Simulation summary

[r2SCAN+SOC] lanthanum zinc phosphide LaZn5P (space group P4/mmm): density of states N(E) averaged over approximately EF ± 0.2 eV = 0.561 states/eV per atom
[r2SCAN meta-GGA] TiCo7 (space group Fm-3m) (remark: doubtful): density of states N(E) averaged over approximately EF ± 0.2 eV = 0.509 states/eV per atom, spin polarization P close to the Fermi level = -68.22 %, largest on-site spin moment = 2.023 μ_B
[r2SCAN meta-GGA] ordered Ti0.5Zr0.5Cu (space group P4mm), lattice parameters set to HfZrCu2 values: density of states N(E) averaged over approximately EF ± 0.2 eV = 0.665 states/eV per atom, average Fermi velocity = 3.826 10⁵ m/s
[HISS] D022-MgAl3 (space group I4/mmm): density of states N(E) averaged over approximately EF ± 0.2 eV = 0.308 states/eV per atom, average Fermi velocity = 14.27 10⁵ m/s
[DFT (PBEsol)] Sr-Pd-Ag compound Sr2Pd2Ag (space group Immm), [010]–[100] shear strain: +2.25%: density of states N(E) averaged over approximately EF ± 0.2 eV = 0.336 states/eV per atom, elastic strain energy = 1.409 meV/atom, shearing stress = 0.834 GPa
[r2SCAN meta-GGA] Ti-Au-Al compound TiAuAl (space group P6_3/mmc) (remark: doubtful: the average over energy may be far from the value at the Fermi level itself, and can even change the other way): density of states N(E) averaged over approximately EF ± 0.2 eV = 0.865 states/eV per atom
[HSEsol] WPtRh (space group I4mm): density of states N(E) averaged over approximately EF ± 0.2 eV = 0.524 states/eV per atom, average Fermi velocity = 6.754 10⁵ m/s
[vdW-DF-cx] hafnium tantalum vanadium carbide HfTa2VC3 (space group R3m): density of states N(E) averaged over approximately EF ± 0.2 eV = 0.630 states/eV per atom
[r2SCAN meta-GGA] SnCu2MnTe3Se (space group Cm), lattice parameters set to MgCu2SnTe3Se values: density of states N(E) averaged over approximately EF ± 0.2 eV = 0.064 states/eV per atom, spin polarization P close to the Fermi level = 5.33 %, largest on-site spin moment = 4.418 μ_B
[r2SCAN meta-GGA] Ba-Al compound BaAl5 (space group P6/mmm): density of states N(E) averaged over approximately EF ± 0.2 eV = 0.405 states/eV per atom, Drude plasma energy ħω_p averaged over directions = 6.193 eV, Drude plasma frequency for light polarized in the basal plane = 7.257 eV, c-axis Drude plasma frequency = 3.116 eV, directionally averaged resistivity–mean free path product = 12.24 10⁻¹⁶ Ω m², ρ0λ within the basal plane = 9.302 10⁻¹⁶ Ω m²
[WC] Cu3Au-type Cu3Pt: density of states N(E) averaged over approximately EF ± 0.2 eV = 0.486 states/eV per atom, average Fermi velocity = 5.558 10⁵ m/s
[HSE06 hybrid DFT] In2Sc4CN (space group P-3m1): density of states N(E) averaged over approximately EF ± 0.2 eV = 0.325 states/eV per atom
[r2SCAN meta-GGA] lanthanum rhodium germanide LaRhGe (space group I4_1md): density of states N(E) averaged over approximately EF ± 0.2 eV = 0.535 states/eV per atom, Drude plasma energy ħω_p averaged over directions = 2.280 eV, Drude plasma frequency for light polarized in the basal plane = 2.232 eV, c-axis Drude plasma frequency = 2.373 eV, directionally averaged resistivity–mean free path product = 29.28 10⁻¹⁶ Ω m², ρ0λ within the basal plane = 26.45 10⁻¹⁶ Ω m²
[DFT (PBEsol)] ZnSbS (space group Pmn2_1), lattice parameters set to CoSbS values: density of states N(E) averaged over approximately EF ± 0.2 eV = 0.331 states/eV per atom, Drude plasma energy ħω_p averaged over directions = 5.275 eV, directionally averaged resistivity–mean free path product = 13.64 10⁻¹⁶ Ω m²
[r2SCAN meta-GGA] magnesium zirconium nitride MgZr3N (space group Pmmm), uniaxially strained by -3.6% along [100], zero transverse strain: density of states N(E) averaged over approximately EF ± 0.2 eV = 0.587 states/eV per atom, elastic strain energy = 17.51 meV/atom, σ (uniaxial, tension positive) = -7.948 GPa
[vdW-DF3-opt2] alpha-Sn (space group Fd-3m), [110]–[001] shear strain: +2.25%: density of states N(E) averaged over approximately EF ± 0.2 eV = 0.087 states/eV per atom
[DFT (PBEsol)] Hf-In-Al compound HfIn2Al (space group I-4m2): density of states N(E) averaged over approximately EF ± 0.2 eV = 0.329 states/eV per atom, average Fermi velocity = 6.732 10⁵ m/s, modulus of rigidity (Hill average) = 59.62 GPa, aggregate Young's modulus Y (VRH) = 148.4 GPa, C11 = 156.1 GPa, C12 = 88.01 GPa
[r2SCAN meta-GGA] TaRu3In2 (space group P4/mmm): density of states N(E) averaged over approximately EF ± 0.2 eV = 0.404 states/eV per atom
[r2SCAN meta-GGA] SrMgAg5 (space group I-4m2), -1.5% uniaxial strain along [001]: density of states N(E) averaged over approximately EF ± 0.2 eV = 0.363 states/eV per atom, elastic strain energy = 1.354 meV/atom, σ (uniaxial, tension positive) = -1.467 GPa
[WC] Ti-Pt-Zn compound Ti4PtZn (space group Cmmm), lattice parameters set to Hf4PtZn values: density of states N(E) averaged over approximately EF ± 0.2 eV = 1.000 states/eV per atom
[r2SCAN meta-GGA] lanthanum rhodium phosphide LaRhP (space group I4_1md), under uniaxial strain of -2.4% in the [110] direction: density of states N(E) averaged over approximately EF ± 0.2 eV = 0.500 states/eV per atom, elastic strain energy = 4.265 meV/atom, σ (uniaxial, tension positive) = -2.867 GPa
[r2SCAN+rVV10] PbCdCu2S2Te2 (space group Fmm2), pressurized to 2 GPa: density of states N(E) averaged over approximately EF ± 0.2 eV = 0.241 states/eV per atom
[vdW-DF3-opt1] CaIrRuSn2 (space group I-4m2): density of states N(E) averaged over approximately EF ± 0.2 eV = 0.561 states/eV per atom
[MN15-L] Cu2SnTe3 (space group Imm2), at 6 GPa: density of states N(E) averaged over approximately EF ± 0.2 eV = 0.042 states/eV per atom